Computed values

formula  symmetry  case  functional  remark  result
Mg4HgSSe4  R3m  -  PET-OMat-S (machine-learned potential)  -  arithmetic mean of the Voigt and Reuss shear moduli 15.76 GPa; Young's modulus E in the Hill approximation 42.42 GPa; c<sub>11</sub> 71.26 GPa; c<sub>12</sub> 35.14 GPa; c<sub>13</sub> 31.07 GPa; c<sub>33</sub> 74.86 GPa
Mg<sub>2</sub>S<sub>4</sub>SeTeZn<sub>4</sub>  P3, #143  -  PET-MAD-S 1.6 (machine-learned potential)  -  arithmetic mean of the Voigt and Reuss shear moduli 24.71 GPa; Young's modulus E in the Hill approximation 65.31 GPa; c<sub>11</sub> 98.42 GPa; c<sub>12</sub> 47.54 GPa; c<sub>13</sub> 38.86 GPa; c<sub>33</sub> 101.4 GPa
AuCu<sub>3</sub>Pd<sub>2</sub>  P4/mmm, #123  -  BEEF-vdW  -  density of states within about 0.2 eV of the Fermi energy 0.277 states/eV per atom
BaLu<sub>2</sub>Se<sub>5</sub>Zn  I4/mcm, #140  -  PET-MAD-S 1.6 (machine-learned potential)  -  c<sub>44</sub> 30.57 GPa; Poisson's ratio from the Hill-averaged bulk and shear moduli 0.280; polycrystalline longitudinal sound velocity 3.870 km s⁻¹; transverse wave speed c<sub>T</sub> in a polycrystalline solid 2.138 km s⁻¹; elastic-constant Debye temperature T<sub>D</sub> 244.7 K
CaAgO2  P4/mmm  on the lattice of SrAgO2  DFT-PBEsol  -  density of states within about 0.2 eV of the Fermi energy 0.156 states/eV per atom; Fermi-surface average of v<sub>F</sub> 8.187 10⁵ m/s
Mo<sub>2</sub>S<sub>2</sub>Se<sub>4</sub>W  Cm, #8  uniaxial strain ∥ [010]: +2.4%, transverse dimensions constant  GFN1-xTB (tight binding)  without LO-TO splitting  highest optical phonon frequency at Γ 374 cm^-1
La<sub>2</sub>O<sub>6</sub>VZn  R-3, #148  -  DFT-HSE06  -  wavenumber of the lowest-lying optical phonon at the Brillouin zone centre (negative if imaginary) -242.6 cm^-1
AlGaO<sub>4</sub>S<sub>2</sub>Y<sub>2</sub>  I4mm, #107  -  DFT-PBEsol  -  orientationally averaged electronic relative permittivity ε<sub>r</sub>,∞ 4.880; long-wavelength refractive index n<sub>∞</sub> averaged over polarisation directions 2.209; refractive index difference n<sub>e</sub> − n<sub>o</sub> 0.042